Computed values

ordered AlP0.5As0.5 (space group Cm) | GFN1-xTB (tight binding) | lowest zone-centre optic mode frequency (negative when imaginary) 51.82 cm^-1